Computed values

When a (010)-oriented surface of AlBN2 in Cm, no. 8 (4.0-Å-thick slab) is calculated with HSE06@PBE, the computed band gap is 2.47 eV.

When a (100)-oriented surface of RhCo in C2/m, no. 12 (8.3-Å-thick slab) is calculated with DFT (PBEsol), the computed band gap is 0.00 eV.